Calculations on an O atom (neighbours Zn at 2.09 Å (which has 4 O), In at 2.28 Å (6 O), In at 2.30 Å (6 O), In at 2.40 Å (5 O), In at 2.46 Å (5 O); H at 2.10 Å; 2.1 Å from the defect) with the most spin in its sphere at interstitial H (charge 0; as H on metal; nearest metals Zn at 1.8 Å, In at 2.2 Å, In at 3.0 Å, Zn at 3.1 Å and Zn at 3.3 Å) in low-density a-InGaZnO4 (ρ = 5.53 g/cm³) with r2SCAN meta-GGA (remark: a learned potential made the glass; the structure isn't a minimum in HSE06; this form is never the stable one in HSE06) yield a Fermi contact coupling A_iso of ¹⁷O of -77.0 MHz, a smallest-magnitude ¹⁷O A-tensor principal component of -29.0 MHz, an intermediate-magnitude ¹⁷O A-tensor principal component of -30.0 MHz and a largest-magnitude principal value of the ¹⁷O hyperfine tensor of -171 MHz.
Calculations on an O atom (neighbours Zn at 1.99 Å (which has 4 O), Zn at 2.06 Å (5 O), In at 2.12 Å (5 O), In at 2.18 Å (4 O); 3.13 Å from the defect) at an O vacancy (charge +1; the missing O was bonded to 1 In and 3 Zn; nearest metals In at 1.9 Å, Zn at 2.2 Å, Zn at 2.5 Å, Zn at 2.5 Å and In at 3.3 Å) in amorphous In-Zn-O with In:Zn = 1:3 with LAK on r²SCAN geometries (remark: not checked against measurements; a learned potential made the glass; it may ionize in a larger cell; this form is never the stable one in HSE06) yield a Fermi contact coupling A_iso of ¹⁷O of -81.0 MHz, a smallest-magnitude ¹⁷O A-tensor principal component of -73.0 MHz, an intermediate-magnitude ¹⁷O A-tensor principal component of -73.0 MHz and a largest-magnitude principal value of the ¹⁷O hyperfine tensor of -98.0 MHz.
Calculations on an O atom (neighbours In at 2.07 Å (which has 3 O), Zn at 2.09 Å (4 O), In at 2.12 Å (5 O), In at 2.23 Å (6 O); 3.03 Å from the defect) at an O vacancy (charge +1; the missing O was bonded to 2 In and 1 Zn; nearest metals In at 1.5 Å, In at 2.5 Å, Zn at 2.7 Å, Ga at 3.2 Å and In at 3.5 Å) in amorphous In-Ga-Zn oxide (In:Ga:Zn = 3:1:1) with HSE06 on r²SCAN geometries (remark: not checked against measurements; a learned potential made the glass; this form is never the stable one in HSE06) yield a Fermi contact coupling A_iso of ¹⁷O of -61.0 MHz, a smallest-magnitude ¹⁷O A-tensor principal component of -45.7 MHz, an intermediate-magnitude ¹⁷O A-tensor principal component of -46.4 MHz and a largest-magnitude principal value of the ¹⁷O hyperfine tensor of -90.8 MHz.
With LAK on r²SCAN geometries, we obtain for an O atom (neighbours Ga at 1.80 Å (which has 4 O), Ga at 1.89 Å (4 O), Ga at 2.22 Å (4 O); 2.21 Å from the defect) at an O vacancy (charge +1; the missing O was bonded to 3 Ga; nearest metals Ga at 1.5 Å, Ga at 1.8 Å, Ga at 2.3 Å, Ga at 3.2 Å and Ga at 3.3 Å) in am-Ga2O3 (remark: not checked against measurements; a learned potential made the glass; this form is never the stable one in HSE06) a Fermi contact coupling A_iso of ¹⁷O of -58.1 MHz, a smallest-magnitude ¹⁷O A-tensor principal component of -46.5 MHz, an intermediate-magnitude ¹⁷O A-tensor principal component of -47.1 MHz and a largest-magnitude principal value of the ¹⁷O hyperfine tensor of -80.6 MHz.
Calculations on an O atom (neighbours Ga at 1.86 Å (which has 5 O), Zn at 1.92 Å (4 O), Zn at 1.95 Å (3 O); 5.43 Å from the defect) at an O vacancy holding one H (charge 0; as H on metal; the missing O was bonded to 2 Ga and 2 Zn; nearest metals Zn at 1.9 Å, Zn at 2.0 Å, Ga at 2.4 Å, Ga at 2.4 Å and Zn at 3.1 Å) in amorphous Ga-Zn-O with Ga:Zn = 1:1 with r2SCAN meta-GGA (remark: not checked against measurements; a learned potential made the glass; this form is never the stable one in HSE06) yield a Fermi contact coupling A_iso of ¹⁷O of -47.1 MHz, a smallest-magnitude ¹⁷O A-tensor principal component of -37.4 MHz, an intermediate-magnitude ¹⁷O A-tensor principal component of -37.5 MHz and a largest-magnitude principal value of the ¹⁷O hyperfine tensor of -66.5 MHz.
With r2SCAN meta-GGA, we obtain for an O atom (neighbours Ga at 1.81 Å (which has 3 O), Zn at 1.98 Å (4 O), In at 2.12 Å (5 O); 2.99 Å from the defect) at an O vacancy (charge +1; the missing O was bonded to 1 In, 2 Ga and 1 Zn; nearest metals Ga at 1.8 Å, In at 1.9 Å, Ga at 2.1 Å, Zn at 2.5 Å and Zn at 3.5 Å) in amorphous In-Ga-Zn-O (In:Ga:Zn = 1:2:1) (remark: not checked against measurements; a learned potential made the glass; this form is never the stable one in HSE06) a Fermi contact coupling A_iso of ¹⁷O of -36.6 MHz, a smallest-magnitude ¹⁷O A-tensor principal component of -22.6 MHz, an intermediate-magnitude ¹⁷O A-tensor principal component of -23.0 MHz and a largest-magnitude principal value of the ¹⁷O hyperfine tensor of -64.3 MHz.
Calculations on an O atom (neighbours Ga at 1.80 Å (which has 3 O), Zn at 1.92 Å (4 O), Ga at 1.95 Å (5 O); 2.48 Å from the defect) at an O vacancy (charge +1; the missing O was bonded to 2 In, 1 Ga and 1 Zn; nearest metals In at 1.7 Å, Ga at 1.8 Å, Zn at 2.6 Å, In at 2.6 Å and Ga at 3.7 Å) in amorphous In-Ga-Zn-O (In:Ga:Zn = 1:3:2) with HSE06 on r²SCAN geometries (remark: not checked against measurements; a learned potential made the glass; this form is never the stable one in HSE06) yield a Fermi contact coupling A_iso of ¹⁷O of -18.0 MHz, a smallest-magnitude ¹⁷O A-tensor principal component of -5.2 MHz, an intermediate-magnitude ¹⁷O A-tensor principal component of -5.6 MHz and a largest-magnitude principal value of the ¹⁷O hyperfine tensor of -43.2 MHz.
With HSE06 on r²SCAN geometries, we obtain for an O atom (neighbours Ga at 1.85 Å (which has 4 O), Zn at 2.07 Å (5 O), In at 2.26 Å (5 O), Zn at 2.41 Å (4 O); 2.43 Å from the defect) at an O vacancy (charge +1; the missing O was bonded to 1 Ga and 2 Zn; nearest metals Zn at 1.6 Å, Ga at 1.8 Å, Zn at 2.4 Å, Zn at 2.6 Å and Ga at 2.8 Å) in amorphous In-Ga-Zn-O (In:Ga:Zn = 1:3:6) (remark: not checked against measurements; a learned potential made the glass; this form is never the stable one in HSE06) a Fermi contact coupling A_iso of ¹⁷O of -51.7 MHz, a smallest-magnitude ¹⁷O A-tensor principal component of -37.0 MHz, an intermediate-magnitude ¹⁷O A-tensor principal component of -37.1 MHz and a largest-magnitude principal value of the ¹⁷O hyperfine tensor of -81.0 MHz.
Calculations on an O atom (neighbours Zn at 2.03 Å (which has 4 O), Zn at 2.06 Å (4 O), In at 2.24 Å (5 O), In at 2.26 Å (5 O); 2.94 Å from the defect) at an O vacancy (charge +1; the missing O was bonded to 4 In; nearest metals In at 2.0 Å, In at 2.0 Å, In at 2.3 Å, In at 3.6 Å and In at 3.7 Å) in amorphous In-Ga-Zn-O (In:Ga:Zn = 5:1:3) with HSE06 on r²SCAN geometries (remark: not checked against measurements; a learned potential made the glass; it may ionize in a larger cell; this form is never the stable one in HSE06) yield a Fermi contact coupling A_iso of ¹⁷O of -34.6 MHz, a smallest-magnitude ¹⁷O A-tensor principal component of -27.7 MHz, an intermediate-magnitude ¹⁷O A-tensor principal component of -27.9 MHz and a largest-magnitude principal value of the ¹⁷O hyperfine tensor of -48.2 MHz.
With HSE06 on r²SCAN geometries, we obtain for an O atom (neighbours Ga at 1.84 Å (which has 5 O), Ga at 1.84 Å (3 O), Zn at 2.00 Å (4 O); 2.93 Å from the defect) at an O vacancy (charge +1; the missing O was bonded to 2 Ga and 1 Zn; nearest metals Ga at 1.4 Å, Ga at 1.8 Å, Zn at 2.6 Å, Ga at 3.5 Å and Zn at 3.6 Å) in amorphous Ga-Zn-O with Ga:Zn = 2:1 (remark: not checked against measurements; a learned potential made the glass; this form is never the stable one in HSE06) a Fermi contact coupling A_iso of ¹⁷O of -57.0 MHz, a smallest-magnitude ¹⁷O A-tensor principal component of -47.0 MHz, an intermediate-magnitude ¹⁷O A-tensor principal component of -47.4 MHz and a largest-magnitude principal value of the ¹⁷O hyperfine tensor of -76.7 MHz.
With LAK on r²SCAN geometries, we obtain for an O atom (neighbours Ga at 1.90 Å (which has 3 O), In at 2.10 Å (4 O), In at 2.20 Å (6 O), Zn at 2.24 Å (4 O); 2.75 Å from the defect) at an O vacancy (charge +1; the missing O was bonded to 1 In, 1 Ga and 1 Zn; nearest metals Ga at 1.7 Å, In at 2.1 Å, Zn at 2.4 Å, In at 3.5 Å and In at 3.5 Å) in amorphous In-Ga-Zn-O (In:Ga:Zn = 1:1:4) (remark: not checked against measurements; a learned potential made the glass; it may ionize in a larger cell; this form is never the stable one in HSE06) a Fermi contact coupling A_iso of ¹⁷O of -53.8 MHz, a smallest-magnitude ¹⁷O A-tensor principal component of -45.6 MHz, an intermediate-magnitude ¹⁷O A-tensor principal component of -46.0 MHz and a largest-magnitude principal value of the ¹⁷O hyperfine tensor of -69.8 MHz.
With HSE06 on r²SCAN geometries, we obtain for an O atom (neighbours Ga at 1.87 Å (which has 4 O), In at 2.06 Å (5 O), In at 2.18 Å (4 O); 2.77 Å from the defect) at an O vacancy (charge +1; the missing O was bonded to 3 In and 1 Zn; nearest metals In at 2.0 Å, Zn at 2.0 Å, In at 2.4 Å, In at 2.8 Å and Zn at 3.7 Å) in amorphous In-Ga-Zn oxide (In:Ga:Zn = 1:1:2) (remark: not checked against measurements; a learned potential made the glass; this form is never the stable one in HSE06) a Fermi contact coupling A_iso of ¹⁷O of -116 MHz, a smallest-magnitude ¹⁷O A-tensor principal component of -103 MHz, an intermediate-magnitude ¹⁷O A-tensor principal component of -103 MHz and a largest-magnitude principal value of the ¹⁷O hyperfine tensor of -141 MHz.